Formula, Symmetry, Method, Magnetic moment [μ_B/atom]
Lu3CoAl3Si2, "P-62m, No. 189", PBE, 0.00